{"compound": "cubic carbon", "space_group": "Fd-3m, #227", "system": "substitutional germanium impurity complexed with a substitutional boron impurity, C3v-symmetric defect, net charge +1", "method": "RPBE at r²SCAN's lattice", "average distance between the defect B atom and 3 neighboring C atoms [angstrom]": 1.526}
{"compound": "amorphous oxide with a metal composition of In:Ga:Zn = 10:1:1", "system": "In atom (neighbours O at 2.00, 2.06, 2.11 and 2.23 Å; nearest metal In at 3.28 Å; 2.29 Å from the defect) at an O vacancy (charge +2; the missing O was bonded to 4 In; nearest metals In at 2.1 Å, In at 2.3 Å, In at 2.7 Å, In at 2.9 Å and In at 3.2 Å)", "method": "LAK ΔSCF on r²SCAN geometries", "remark": "not checked against measurements; a learned potential made the glass; without the cell's charged background, about 0.2 eV higher per unit of positive charge", "In 3d BE shift vs. mean In BE of the defect-free film [eV]": 0.59}
{"compound": "clean (0001) surface of ruthenium", "system": "surface Ru atom (bonded to 9 Ru, and to O of the adsorbate; 0.1 Å above the adsorbate-free surface's top heavy atom) beside intact adsorbed SiMe3(OMe), surface coverage 0.99 nm⁻²", "method": "PBEsol ΔSCF on r²SCAN+rVV10 geometries", "remark": "its lab check passed, but had no case like this", "Ru 3d5/2 XPS peak position on a Fermi-referenced binding-energy scale calibrated with one measured line [eV]": 279.80, "Ru 3d5/2 core-level shift with respect to the substrate line [eV]": -0.20}
{"compound": "aqueous reaction HF + H8Si4 (SMILES [SiH2]1[SiH2][SiH2][SiH2]1) → SiH2F(SiH2SiH2SiH3)", "system": "1 M in pure H2O, no dissociation, no explicit solvent waters", "method": "r²SCAN-D4/SMD//B3LYP-D4", "remark": "checked against only a few measurements; the continuum hydrates HF too weakly", "reaction free energy at 25 °C [kJ/mol]": -124.6}
{"compound": "amorphous In-Ga-Zn oxide (In:Ga:Zn = 1:1:2)", "system": "O atom (bonded to 1 In and 3 Zn; 2.40 Å from the defect) at interstitial H (charge -1; as a hydroxyl; nearest metals Zn at 2.3 Å, Zn at 2.5 Å, Zn at 2.6 Å, In at 2.9 Å and Zn at 2.9 Å)", "method": "r²SCAN", "remark": "not checked against measurements; a learned potential made the glass; it may ionize in a larger cell; metals trap two of the electrons, and in HSE06 such forms are almost never as stable as charge +1; includes a lasting rearrangement of the glass; without the cell's charged background, about 0.2 eV higher per unit of positive charge; with the core hole its sign may differ", "ΔEB(O 1s, initial state) with respect to the pristine-film O average [eV]": -0.02, "initial-state O 1s core-level shift (CLS) from the same atom's binding energy in the pristine structure [eV]": -0.07}
{"compound": "β-silicon nitride", "space_group": "P63/m, #176", "system": "carbon at an interstitial site, charge +1, spin 1/2, about C1 symmetry, nucleus: Si with 4 N at 1.70 to 1.73 Å, 2.54 Å from the atom with the most spin", "method": "DD-PBE0 on HSE06 geometries", "remark": "the isotropic part lacks core polarization", "Fermi-contact hyperfine coupling a for silicon-29 [MHz]": -81.6, "²⁹Si dipolar hyperfine coupling T (A∥ = a_iso + 2T) [MHz]": -5.48}
{"compound": "organosilica glass (SiCOH) with equimolar CH3 and Si (model composition Si22C22O33H66)", "system": "reaction Si-CH3 + HF → Si-F + CH4 of one molecule with one Si-CH3 bond, one typical bond, r = 1.84 Å, θ(Si–C–X) = 109°/111°/113°, nearest neighbors of attacked Si: 3 O and 1 C, of leaving C: 3 H and 1 Si", "method": "PBE0-D3(BJ) on r²SCAN+rVV10 geometries", "remark": "the same calculation in r2SCAN+rVV10 missed its lab check on reaction energies; the glass is a bond-switching model", "E_products − E_reactants (free molecule and empty glass as reactants, byproduct removed to the gas phase) [eV]": -1.44}
{"compound": "C on B's site beside P on N's site in free-standing monolayer h-BN", "method": "r²SCAN+rVV10 with spin–orbit coupling", "remark": "such values missed their lab check", "(+/0) charge transition level above the VBM [eV]": 1.95, "charge-state transition energy E(+1/0) on the absolute vacuum scale [eV]": -4.09, "(0/-) charge transition level above the VBM [eV]": 5.00, "charge-state transition energy E(0/-1) on the absolute vacuum scale [eV]": -1.04}
{"compound": "bare, unpassivated NiSi(010) (space group No. 62, Pnma setting, b shortest)", "system": "surface Ni atom (bonded to 4 Si, and to O of the adsorbate; 0.1 Å above the adsorbate-free surface's top heavy atom) beside intact adsorbed RuO4, surface coverage 0.89 nm⁻²", "method": "r²SCAN on r²SCAN+rVV10 geometries", "remark": "the thin slab distorts; the surface is metastable, as it has a lower form; partly dissociated, with a bond stretched by over 18%; at best metastable, as a reacted form is lower", "ground-state Bader charge of Ni [e]": -0.20, "Bader atomic charge q(Ni) in the core-hole final state, hole charge counted [e]": 0.09}
{"compound": "InGaZnO4 (amorphous, quench rate = 270 K/ps)", "system": "O atom (bonded to 3 Zn at 1.87 to 1.91 Å), defect-free, melt-quenched sample 5", "method": "LAK on r²SCAN geometries", "remark": "such values missed their lab check; a learned potential made the glass", "¹⁷O C_Q [MHz]": 4.52}
{"compound": "reaction Ti(NH2)CpCl* → TiCpCl* + NH2* on N/Ti-terminated TiN(100)", "method": "harmonic transition-state theory on RPBE//rev-vdW-DF2", "log10 of the rate constant of the forward reaction in s⁻¹ at 200 °C": 0.0, "log10 of the rate constant of the forward reaction in s⁻¹ at 300 °C": 2.3, "log10 of the rate constant of the forward reaction in s⁻¹ at 400 °C": 3.8, "log10 of the reverse rate constant in s⁻¹ at 300 °C, per site at unit coverages": 9.5}
{"compound": "missing O atom with F added, near the boundary of amorphous HfO2 on amorphous In3GaZn2O8", "system": "in the amorphous In3GaZn2O8, 1.2 Å away from interface 1", "method": "HSE", "remark": "one site in one model; shallow levels aren't counted", "stable charge q between the valence and conduction band edges of a-In3GaZn2O8 [e]": 1}
{"compound": "free pair of neutral titanium and thallium atoms", "system": "CM-frame energies, classical scattering off the repulsive wall of the lowest electronic state found", "method": "scalar-relativistic MP2", "remark": "not checked against measurements", "momentum-transport cross section for collisions at 100 eV [Å²]": 4.81}
{"compound": "zincblende gallium phosphide", "space_group": "F-43m, #216", "system": "sodium replacing gallium, q = -2, defect density 1×10²⁰ cm⁻³, without phonon-carrier scattering", "method": "HSE06 (partly with r²SCAN force constants) + T-matrix and Boltzmann transport", "remark": "the same calculation in r2SCAN missed its lab check on dopants that give free carriers; the defect's scattering is probably a little low", "κph at 300 K for a 20 nm phonon-boundary scattering length [W/(m K)]": 6.09, "κph at 300 K for a 100 nm phonon-boundary scattering length [W/(m K)]": 12.3, "κph at 300 K for a 1000 nm phonon-boundary scattering length [W/(m K)]": 21.2}
{"compound": "tetragonal zirconia", "space_group": "P42/nmc, #137", "system": "molybdenum replacing zirconium", "method": "HSE", "nearest-neighbour Mo–O distance, charge state -1 [angstrom]": 2.09, "magnitude of the Mo displacement from its lattice site for defect charge -1 [angstrom]": 0.00, "nearest-neighbour Mo–O distance, charge state -2 [angstrom]": 2.04, "magnitude of the Mo displacement from its lattice site for defect charge -2 [angstrom]": 0.31}
{"compound": "Si3Ge (P-4m2) with P on 3.12% of the Ge sites (3.8×10²⁰ cm⁻³)", "system": "ordered alloy, periodic array of neutral dopants, at the undoped r2SCAN lattice, no spin-orbit coupling", "method": "TASK on r²SCAN geometries", "remark": "not checked against measurements", "EF − EC (rigid-band approximation, undoped host at the same electron concentration) [eV]": 0.347, "g(EF) of the undoped host in the rigid-band model at equal electron concentration [per eV per cm³]": 2.8e+21}
{"compound": "monoclinic hafnium oxide", "space_group": "P21/c, #14", "system": "silver at an interstitial site, charge +1, atom: Ag with 6 O at 2.13 to 2.64 Å and 3 Hf at 2.57 to 2.84 Å, part of the defect", "method": "PBEsol ΔSCF on r²SCAN geometries", "remark": "such values missed their lab check, which had only other elements", "Ag 3d core-level shift with respect to Ag_Hf in the -3 charge state [eV]": 3.38}
{"compound": "gas-phase reaction GeCl3(Me-amd) → GeCl3 + Me-amd", "system": "Me-amd: N,N'-dimethylacetamidinato", "method": "r²SCAN-D4//PBE0-D3(BJ)", "remark": "not checked against measurements", "bond dissociation enthalpy, ΔH_298 [kJ/mol]": 293.9}
{"compound": "gas-phase electron–BrNO collision process yielding the NO⁺ fragment ion, a neutral Br atom and 2 free electrons", "method": "r²SCAN-D4//ωB97X-D3(BJ)", "remark": "not checked against measurements", "0 K thermochemical limit for the reaction [eV]": 11.11}
{"compound": "MoSSe/WSe2 heterobilayer with AbA BaB stacking (MoSSe on top, S-Mo-Se from bottom to top)", "system": "atomic planes listed from the bottom, A/B/C for anions, layers strained to share one in-plane unit cell", "method": "r²SCAN+rVV10", "remark": "not checked against measurements", "valence-band maximum (VBM) at K vs. vacuum above the slab [eV]": -4.689, "share of the VBM partial charge density in layer 1 from the bottom [%]": 100, "share of the VBM partial charge density in layer 2 from the bottom [%]": 0.00, "CBM energy at the K point referenced to the top-surface vacuum level [eV]": -3.999, "contribution of layer 1 from the bottom to the conduction band minimum [%]": 0.00, "contribution of layer 2 from the bottom to the conduction band minimum [%]": 100}
{"compound": "the gas-phase dissociation CrO2(NH2)2 → CrO(NH2)2 + O", "method": "CCSD(T)//ωB97X-D3(BJ)", "remark": "not checked against measurements; some of this molecule's thresholds have a large triples correction; a structure keeps a stray imaginary mode", "ΔE_diss(0 K) [eV]": 5.24}
{"compound": "H-containing amorphous SiOCN (11 at.% H, simulated as Si40O40N18C10H14)", "system": "one CO molecule, at one cell's bottleneck, in a ring of 8 Si, 1 C, 2 N and 5 O atoms, centred 2.18 Å from the nearest atom of the undisturbed glass, closest contact C to H 2.36 Å", "method": "PBE0-D3(BJ) on r²SCAN+rVV10 geometries", "remark": "not checked against measurements; the glass is a bond-switching model; for the intact gas, which may also react with the glass", "permeation barrier (highest point on the lowest-barrier path through the glass, relative to the free gas) [eV]": 0.23, "energy barrier for diffusion along the easiest path through the glass (highest point minus lowest-energy site) [eV]": 0.54}
{"compound": "Co vacancy on Si-terminated fluorite CoSi2(111)", "system": "unreconstructed surface, lowest-energy termination", "method": "r²SCAN + transition-state theory with r²SCAN vibrations", "remark": "this method missed its lab check on pure metals' adatoms; the vibrations may not be converged with the k-points; the saddle point is unconfirmed; the vibrations' electronic state is unsure; this ideal face wouldn't be stable in equilibrium", "lg D_defect (D in cm²/s, 300 °C)": -13.8}
{"compound": "amorphous Al2O3 surface bearing 7.2 OH groups per nm²", "system": "reaction O-H* + MoCl5 → O-MoCl4* + HCl at a full inhibitor layer of pyrrole (bound by pyrrole + OH* → C4H4N* + H2O; 2.7 per nm²), 1.11 nm² periodic slab model", "method": "rev-vdW-DF2//r²SCAN+rVV10", "remark": "not checked against measurements; from a constrained structure, not a true saddle; one patch of a glass that a learned potential made; the slab has a lower form; the true top may be higher", "energy of the transition state with respect to the separated reactants [eV]": -0.85, "ETS − EIS, with the adsorbed state as initial state (IS) [eV]": 0.39, "inhibitor-induced shift in transition-state energy (inhibited minus uninhibited surface, each at its best site) [eV]": 0.17}